Compound & System & Functional & Remark & Shortest C-Mo bond length between adsorbate and surface [Å] & Shortest O-Mo bond length between adsorbate and surface [Å] & Largest change in C–O bond distance upon adsorption [Å] & Largest change in Ru–C bond distance upon adsorption [Å] & Largest adsorption-induced change in C-C bond length [Å] \\
\hline
tricarbonyl(2,3-dimethylbutadiene)ruthenium adsorbed on Mo(110), with half a layer of O in threefold hollows (2×1) & intact molecule, surface coverage 0.89 nm^-2 & r²SCAN+rVV10 & at best metastable, as a reacted form is lower in r2SCAN+rVV10 & 2.17 & 2.13 & 0.182 & 0.117 & -0.034 \\